Cu₂ZnAsS₄ in I4̄2m
functional: r2SCAN meta-GGA
mean Bader charge on copper atoms: 0.57 e
mean Bader charge on zinc atoms: 0.94 e
mean Bader charge on arsenic atoms: 0.88 e
mean Bader charge on sulfur atoms: -0.74 e

RaSn₅Br₁₂ in C2/m
functional: r²SCAN+rVV10
mean Bader charge on radium atoms: 1.59 e
mean Bader charge on tin atoms: 1.19 e
mean Bader charge on bromine atoms: -0.63 e

Sn3SbSe2 in Pnma
functional: r²SCAN+rVV10
mean Bader charge on tin atoms: 0.72 e
mean Bader charge on antimony atoms: -0.42 e
mean Bader charge on selenium atoms: -0.87 e

RbMg₄Sb₂As in P4/mmm
functional: r²SCAN+rVV10
mean Bader charge on rubidium atoms: 0.80 e
mean Bader charge on magnesium atoms: 1.55 e
mean Bader charge on antimony atoms: -2.23 e
mean Bader charge on arsenic atoms: -2.56 e

BaAgBi in P-6m2
functional: r²SCAN+rVV10
mean Bader charge on barium atoms: 1.32 e
mean Bader charge on silver atoms: -0.40 e
mean Bader charge on bismuth atoms: -0.92 e

PrFeGe₃ in I4mm
functional: r2SCAN meta-GGA
mean Bader charge on praseodymium atoms: 1.55 e
mean Bader charge on iron atoms: -0.19 e
mean Bader charge on germanium atoms: -0.45 e

Zn₂CrO₄ in Imma
functional: r²SCAN+U
mean Bader charge on zinc atoms: 1.37 e
mean Bader charge on chromium atoms: 2.04 e
mean Bader charge on oxygen atoms: -1.20 e

C24H36N2O6S2 in P-1
functional: r²SCAN+rVV10
mean Bader charge on carbon atoms: 0.00 e
mean Bader charge on hydrogen atoms: 0.11 e
mean Bader charge on oxygen atoms: -1.41 e
mean Bader charge on nitrogen atoms: -1.15 e
mean Bader charge on sulfur atoms: 3.41 e

(NH₄)₂VF₅ in Pnma
functional: r²SCAN+U+rVV10
mean Bader charge on nitrogen atoms: -1.17 e
mean Bader charge on hydrogen atoms: 0.51 e
mean Bader charge on vanadium atoms: 2.11 e
mean Bader charge on fluorine atoms: -0.77 e

Zr₂NiP in Amm2
functional: r2SCAN meta-GGA
mean Bader charge on zirconium atoms: 1.43 e
mean Bader charge on nickel atoms: -1.19 e
mean Bader charge on phosphorus atoms: -1.67 e

Zn₄OS₃ in P4̄3m
functional: r2SCAN meta-GGA
mean Bader charge on zinc atoms: 1.04 e
mean Bader charge on oxygen atoms: -1.26 e
mean Bader charge on sulfur atoms: -0.97 e

Mg₂Ga₂Se₅ in P3̄m1
functional: r²SCAN+rVV10
mean Bader charge on magnesium atoms: 1.68 e
mean Bader charge on gallium atoms: 1.08 e
mean Bader charge on selenium atoms: -1.10 e

InRh₄Te₈ in F4̄3m
functional: r²SCAN+rVV10
mean Bader charge on indium atoms: 0.68 e
mean Bader charge on rhodium atoms: -0.16 e
mean Bader charge on tellurium atoms: -0.01 e

Sc₂PdGa₈ in P4/mmm
functional: r2SCAN meta-GGA
mean Bader charge on scandium atoms: 1.42 e
mean Bader charge on palladium atoms: -0.95 e
mean Bader charge on gallium atoms: -0.24 e

C2H5BrN6PbS in P21/c
functional: r²SCAN+rVV10
mean Bader charge on lead atoms: 1.27 e
mean Bader charge on carbon atoms: 1.20 e
mean Bader charge on nitrogen atoms: -0.83 e
mean Bader charge on hydrogen atoms: 0.43 e
mean Bader charge on sulfur atoms: -0.14 e
mean Bader charge on bromine atoms: -0.71 e

Ge₄SiSe₆ in Cc
functional: r²SCAN+rVV10
mean Bader charge on germanium atoms: 0.72 e
mean Bader charge on silicon atoms: 2.23 e
mean Bader charge on selenium atoms: -0.85 e